| Compound | Symmetry | Functional | Result |
|---|---|---|---|
| Cu2DyLuO2Se2 | P4mm | r²SCAN | E_f -2.17 eV/atom |
| Hg3O2Tl4 | C2/m | r2SCAN+rVV10 | C_abs/V of a small sphere in water (400–700 nm) 13 μm²/μm³; C_abs/V of a small sphere in water (700–1350 nm) 2.9 μm²/μm³ |
| ZrTiSb | Pnma | r²SCAN | volume per atom 20.7 Å³ per atom |
| AuS2Ta | P-6m2 | HSE | computed VBM–CBM gap 0.00 eV |